{"compound": "TiTa2WN4", "space_group": "P-6m2, #187", "method": "r2SCAN meta-GGA", "remark": "the magnetic order is undecided", "maximum local moment m_max [Bohr magnetons]": 0.22, "saturation magnetisation μ_0M_s [T]": 0.00, "absolute value of the spin polarization at EF [%]": 0.0, "ferromagnetic stabilization energy relative to the lowest competing magnetic order [meV per magnetic atom]": -2}
{"compound": "Cs3Co2O5", "space_group": "Cm, #8", "method": "r2SCAN+U", "formation energy [eV atom⁻¹]": -1.4}
{"compound": "Li4BeFeN4", "space_group": "I222, #23", "method": "r2SCAN meta-GGA", "maximum local moment m_max [Bohr magnetons]": 1.35, "saturation magnetisation μ_0M_s [T]": 0.00, "ferromagnetic stabilization energy relative to the lowest competing magnetic order [meV per magnetic atom]": -40}
{"compound": "LiPO2F2 (lithium phosphorodifluoridate)", "space_group": "C2/m, #12", "method": "rev-vdW-DF2", "net magnetic moment μ [Bohr magnetons per atom]": 0.0}
{"compound": "Al(CN2)(NH2)", "space_group": "Ima2, #46", "method": "DFT (PBE)", "atomic volume [Å^3/atom]": 18}
{"compound": "Cs2Li2Hg3S5", "space_group": "Cm", "method": "r2SCAN meta-GGA", "crystal density [g/cm^3]": 5.38, "energy relative to competing phases [meV/atom]": 69, "crystal binding energy relative to isolated atoms [eV atom⁻¹]": 2.57}
{"compound": "HgHCl", "space_group": "P4/nmm", "method": "r2SCAN+D4", "atomic volume [Å^3/atom]": 24}
{"compound": "SbSCl7", "space_group": "Fmm2, #42", "method": "r2SCAN+D4", "atomic volume [Å^3/atom]": 30}
{"compound": "CrV4O6", "space_group": "P1, #1", "method": "r2SCAN+U", "atomic volume [Å^3/atom]": 10}
{"compound": "Co3FeSe4S4", "space_group": "R3, #146", "method": "r2SCAN meta-GGA", "formation energy [eV atom⁻¹]": -0.4}
{"compound": "Na2SnS3", "space_group": "C2/m", "expt.": "Na2SnS3 (α (low-temperature), monoclinic, C2/c): density 3.43 g/cm³ (calculated from X-ray cell)", "method": "r2SCAN meta-GGA", "crystal density [g/cm^3]": 3.40, "energy relative to competing phases [meV/atom]": -41, "crystal binding energy relative to isolated atoms [eV atom⁻¹]": 3.41}
{"compound": "BaTiO3 (barium titanium oxide)", "space_group": "C2, #5", "expt.": "BaTiO3 (tetragonal, P4mm): band gap 3.3 eV", "method": "GW (G₀W₀@r2SCAN)", "calculated band gap [eV]": 3.9}